crystal & symmetry & case & functional & remark & result \\
\hline
perovskite BaTiO3 with 1 Ca for Ti and 1 O vacancy in 8 formula units & - & lowest arrangement found, stress-free, space group Pm, pseudocubic axes a ≤ b ≤ c & LDA & not checked against measurements; a lower form of the perovskite cell exists; functionals give different space groups & unit-cell edge length a 3.917 angstrom; unit-cell dimension b 4.054 angstrom; cell length c 4.059 angstrom; volume per formula unit 64.45 Å3; avg. ∠M–X–M (X = anion linking MX₆ octahedra) 170.5 ° \\
amorphous InGaZnO$_4$ & - & O atom (bonded to 1 In, 1 Ga and 1 Zn at 1.80 to 2.21 Å), defect-free, melt-quenched sample 3 & HSE06 on r²SCAN geometries & such values missed their lab check; a learned potential made the glass & C_Q(¹⁷O) -5.76 MHz \\
rutile tin(IV) oxide & - & complex of an Al dopant on a Sn site and a Sb dopant on a Sn site, charge 0, atom: Al with 6 O at 1.93 to 2.02 Å, part of the defect & PBEsol ΔSCF on r²SCAN geometries & such values missed their lab check, which had only other elements & Al 2p core-level shift with respect to Al_Sn in the -1 charge state 0.53 eV \\
the gas-phase dissociation Mo(CO)3(PH3)⁺ → Mo(CO)2(PH3)⁺ + CO & - & - & ωB97M-V//ωB97X-D3(BJ) & not checked against measurements; far from the other functionals; a ground state's spin is unsure & dissociation energy D_0 1.45 eV \\
amorphous oxide of Ga and Zn in the atomic ratio 1:2 & - & O atom (bonded to 3 Ga and 1 Zn; 3.80 Å from the defect) at interstitial H (charge +1; as a hydroxyl; nearest metals Ga at 2.4 Å, Zn at 2.5 Å, Zn at 2.5 Å, Zn at 2.6 Å and Zn at 2.8 Å) & LAK on r²SCAN geometries & such values missed their lab check; a learned potential made the glass; includes a lasting rearrangement of the glass & C_Q(¹⁷O) 1.94 MHz \\
clean amorphous Al$_2$O$_3$ & - & surface Al atom (bonded to 4 O; 1.8 Å below the surface's top heavy atom; one of 9 alike) & HSE06 ΔSCF on r²SCAN+rVV10 geometries & one small patch, and a learned potential made the glass; its calibration, in a metal, may not carry over & Al 2p3/2 photoelectron peak position on a vacuum-referenced binding-energy scale calibrated with one experimental line 80.01 eV \\
OH on an otherwise clean Cu(100) surface & - & molecular adsorbate, areal density 0.99 nm⁻² & r²SCAN+rVV10 & this method missed its lab check & ΔE$_{ads}$ (negative means binding) -3.44 eV \\
C-substituted h-BN monolayer with an adjacent V_N, C on the B sublattice, free-standing & - & - & HSE06 & such sites, shapes and spins missed their lab check & net spin magnetic moment (q = +2) 0.0 μB; nearest-neighbour C–N distance in charge state +2 1.34 angstrom; Bader (QTAIM) charge of the C atom, q = +2 0.92 e; net spin magnetic moment (q = +1) 1 μB; nearest-neighbour C–N distance in charge state +1 1.32 angstrom; Bader (QTAIM) charge of the C atom, q = +1 1.21 e \\
amorphous In-Ga-Zn oxide (In:Ga:Zn = 1:1:2) & - & O atom (bonded to 1 In and 2 Zn at 1.83 to 2.04 Å), defect-free, quenched sample 6 & r2SCAN & such values missed their lab check; a learned potential made the glass & C_Q(¹⁷O) 4.94 MHz; quadrupole asymmetry parameter η 0.51 \\
wz-ZnO with Al and compensating vacancies on 8.33% and 4.17% of the cation lattice sites, respectively & - & fully relaxed Zn$_{42}$Al$_4$O$_{48}$ supercell, one special quasi-random structure & PBEsol & the same calculation in r2SCAN+rVV10 missed its lab check & electronic dielectric constant in the basal plane 4.68; ε$_{zz}$^∞ (z ∥ c) 4.77 \\
IrAl/Hf$_{0.5}$Zr$_{0.5}$O$_2$/IrAl capacitor (polar Pca2_1 (001) film, (110) electrodes, short-circuited) & - & 8 cation planes thick, ordered alloy, CsCl-type IrAl strained to fit the film, abrupt single-domain model, polarization counted from cubic fluorite, polarized from bottom to top, with one O vacancy in the outermost layer at the top interface, one per 79 Å², neutral cell & RPBE on r²SCAN+rVV10 geometries & not checked against measurements & defect formation energy of the vacancy (chemical potential from O$_2$ at 0 K, no correction applied) 3.15 eV \\
SrTiO$_3$ (perovskite) & - & (001) film clamped to the lattice of SrRuO3, space group Cc, pseudocubic axes a ≤ b & PBEsol on r²SCAN+rVV10 geometries & not checked against measurements; its symmetry isn't settled & avg. Sr Born effective charge (BEC, aa component) 2.55 e; site-averaged b-axis Born effective charge of strontium 2.55 e; average dynamical effective charge of strontium in the c direction 2.53 e; avg. Ti Born effective charge (BEC, aa component) 6.99 e; site-averaged b-axis Born effective charge of titanium 6.98 e; average dynamical effective charge of titanium in the c direction 7.23 e \\
Ru interstitial in a-TiO$_2$ & - & charge state +3, averaged over the lowest-energy site in each cell & r2SCAN & a learned potential made the glass & Bader charge of Ru 1.60 e; total spin moment of the cell 1 μB \\
ligand-exchange pathway from NbCl$_5$ + Si$_2$H$_6$ to NbHCl$_4$ + SiH$_3$SiH$_2$Cl in the gas phase & - & - & ωB97X-D3(BJ) & - & entropy of activation at 298 K with respect to the free reactants (singlet channel, 1 bar standard state) -159.5 J/(mol K); zero-point energy of the singlet transition state relative to the separated reactants 5.8 kJ mol⁻¹ \\
AlCl3 on amorphous Si3N4 (4.3 NH2 and 4.3 NH per nm²) & - & associative (non-dissociative) adsorption at 0.86 nm⁻² & ωB97M-V//r²SCAN+rVV10 & not checked against measurements; one small patch, and a learned potential made the glass; the surface is metastable, as it has a lower form & adsorption energy referenced to half a gas-phase Al$_2$Cl$_6$ molecule -1.88 eV \\
bare ruthenium(0001) & - & reaction Hf(OtBu)4 → C16H35HfO4* + H* (by C-H scission; Hf(OtBu)4 = tetrakis(tert-butoxo)hafnium) at a full inhibitor layer of acetic acid (bound by AcOH → C2H3O2* + ½ H2; 7.6 per nm²), less one molecule per cell,, slab cell with a surface area of 1.57 nm² & r²SCAN+rVV10 & - & reacting C–H bond distance at the saddle point 1.75 angstrom; reacting H–Ru bond distance at the saddle point 1.70 angstrom; reacting C–Ru bond distance at the saddle point 2.28 angstrom \\
an isolated pair of neutral Cd and Ta atoms & - & lowest electronic state found, relative to the separate atoms & scalar-relativistic MP2 & not checked against measurements; lacks spin-orbit coupling, which matters here & pair potential V(r) at r = 1.1 Å 162.4 eV; pair potential V(r) at r = 1.2 Å 105.1 eV; pair potential V(r) at r = 1.3 Å 68.90 eV; pair potential V(r) at r = 1.4 Å 45.56 eV; pair potential V(r) at r = 1.5 Å 30.40 eV; pair potential V(r) at r = 1.6 Å 20.46 eV \\
vanadium-for-hafnium substitution in an isolated 1T-phase HfSe$_2$ monolayer & - & - & HSE06 & a shallow level, mostly set by the cell's size; depends on the cell's size; such values missed their lab check & E(0/−) - E$_{VBM}$ 0.21 eV; E$_{CBM}$ - E(0/−) 1.15 eV; (0/-1) transition level referenced to vacuum -5.93 eV \\
polar orthorhombic (Pca21) ZrO$_2$ with Sc on 6.25% of the cation sites and Ta on 6.25% of the cation sites & - & fully relaxed Zr$_{28}$Sc$_2$Ta$_2$O$_{64}$ supercell, one special quasi-random structure & PBEsol & not checked against measurements & ⟨ε$_∞$⟩ 5.55 \\
NiAl (nickel monoaluminide) & Pm-3m, #221 & self-supporting film (orientation (100), thickness 1.29 nm), 9 atomic layers, Al-terminated on both sides, ordered F adlayer of 6.1 atoms/nm² on the top surface, T = 300 K, transport along [010] & r2SCAN & not checked against measurements & ballistic conductance per unit width 15.4 G₀/nm; area-specific ballistic conductance G$_{bal}$/A 0.924 ×10¹⁵ S/m²; conductance per unit cross section relative to bulk in the ballistic limit 0.935; σ/σ$_{bulk}$ (same constant τ) 0.855; ballistic conductance relative to the clean film along the same crystal direction 0.998 \\
polar orthorhombic (Pca21) ZrO2 with Sr on 6.25% of the cation sites and compensating vacancies on 3.12% of the O sites, with the dopants filling adjacent cation planes in turn, normal to the polar phase's c axis & - & stress-free, Zr30Sr2O62 cell, single domain, axis 1 the long one and 3 along the polarization as counted from fluorite & r2SCAN & not checked against measurements; functionals disagree widely & d33 piezoelectric coefficient -0.4 pm/V; piezoelectric strain coefficient d33,f of a laterally clamped film, along c -2.67 pm/V \\
substitutional copper impurity on a host site 4.5 Å below the stepped (211) face of rhodium & - & - & rev-vdW-DF2 & - & z(Cu) − z(top atoms of clean surface) -4.56 angstrom; Cu offset from the lattice site 0.01 angstrom; d$_{min}$(Cu–Rh) 2.67 angstrom; Bader charge on Cu 0.21 e; maximal displacement magnitude among host atoms 0.02 angstrom \\
a-SiO$_2$ surface at a coverage of 4.1 Si-CH$_3$ nm⁻² & - & etch step (*O)2Si(CH3)2 + HCl(g) → (*O)2SiCl(CH3) + CH4(g) (HCl replacing CH3), reacting Si: initial d(Si-O) = 1.64, 1.65 Å, d(Si-C) = 1.84, 1.85 Å, 1.84 Å bond broken, 1.45 nm² supercell & r²SCAN+rVV10 & not checked against measurements; may include the release of crowding strain; one patch of a glass that a learned potential made; one site of one small amorphous model & ΔE$_{rxn}$ with reactants and products at infinite separation -1.31 eV; energy of the adsorbed products relative to the separated reactants -1.52 eV; E$_{des}$ of the gaseous product 0.20 eV \\
pseudomorphic Ti on Ir(110) & - & 3 monolayers & r²SCAN+rVV10 & - & E$_{vac}$ − E$_F$ 3.39 eV; min. distance, first deposited layer to substrate iridium atoms 2.66 angstrom; absolute Hirshfeld spin moment per atom of the top layer 0.43 μB; d-band centre of the outermost atomic layer, referenced to the Fermi energy 1.22 eV \\